formula & symmetry & case & method & remark & result \\
\hline
Cu$_2$NiO$_2$ & C2/c & - & Boltzmann equation in r²SCAN+U & without scattering by spins & r2SCAN+U Boltzmann-transport phonon thermal conductivity anisotropy factor (highest/lowest direction) at T = 300 K 2.74; lattice thermal conductivity along the least conductive direction at 300 K (BTE, r2SCAN+U) 3.17 W/mK; r2SCAN+U BTE lattice thermal conductivity κ$_{lat}$ at 300 K, averaged over x, y and z 5.46 W/mK; average κ$_{lat}$ (r2SCAN+U, 300 K, grain size 50 nm) 3.7 W/mK \\
C14 HfAl$_2$ & P6$_3$/mmc & - & DFT (r2SCAN) & - & rms Fermi velocity 3.13 10⁵ m/s; ω$_p$ (E ∥ a) 2.06 eV; Drude plasma frequency for E ∥ b 2.06 eV; Drude plasma frequency for E ∥ c 2.29 eV \\
HfTiAl & P63/mmc & (10-11) surface & DFT-PBEsol & - & surface energy γ 2.15 J/m2 \\
Na$_2$Au$_3$Sn$_5$ & Cmc2$_1$ & - & DFT (r2SCAN) & - & B$_0$ 59 GPa \\